{"formula": "o-HfO2", "sg": "Pca2_1", "case": "complex formed by substitutional nitrogen on the oxygen site and substitutional scandium on the hafnium site (NO–ScHf), charge +3, spin 1/2, on the O site with 3 Hf at a mean 2.10 Å, about C1 symmetry, nucleus: Hf with 7 O at 2.08 to 2.30 Å, 3.05 Å from the atom with the most spin", "xc": "PBEsol on HSE06 geometries", "remark": "the electron may be partly the host's own", "net spin on the atom (in its Voronoi cell) [electrons]": 0.012}
{"formula": "4H-SiC", "sg": "P6_3mc", "case": "complex formed by substitutional vanadium on the silicon site and hydrogen in an interstitial position, 4H polytype, charge -1, spin 1/2, on the hexagonal site of Si, about Cs symmetry, nucleus: Si with 4 C at 1.87 to 1.92 Å and 1 H at 1.92 Å, 2.98 Å from the atom with the most spin, mean of 2 alike", "xc": "PBEsol on HSE06 geometries", "remark": "a mean over unlike nuclei or directions", "net spin on the atom (in its Voronoi cell) [electrons]": 0.009}
{"formula": "monoclinic ZrO2", "case": "complex formed by substitutional carbon on the oxygen site and substitutional silicon on the zirconium site (CO–SiZr), charge +3, spin 1/2, on the O site with 3 Zr at a mean 2.09 Å, about C1 symmetry, nucleus: Si with 4 O at 1.71 to 1.84 Å and 1 C at 1.85 Å, part of the defect, 1.85 Å from the atom with the most spin", "xc": "DD-PBE0 on HSE06 geometries", "net spin on the atom (in its Voronoi cell) [electrons]": 0.024}